Computed values

| formula | symmetry | case | functional | result |
|---|---|---|---|---|
| Ag5CuSn6 | P-3m1 | -0.5% equibiaxial strain in (0001) | PBE+D3(BJ) | average DOS within approximately ±0.4 eV of the Fermi level 0.352 states/eV per atom; average of the two in-plane principal stresses (tension taken as positive) -0.710 GPa |
| TlIn | R-3m | - | DFT (LDA) | average DOS within approximately ±0.4 eV of the Fermi level 0.484 states/eV per atom |
| RuCo3Si8 | R-3m | under 2.5 GPa pressure | DFT-r2SCAN | average DOS within approximately ±0.4 eV of the Fermi level 0.314 states/eV per atom |
| ScRh6C2S2 | Pm | - | rSCAN | average DOS within approximately ±0.4 eV of the Fermi level 0.528 states/eV per atom |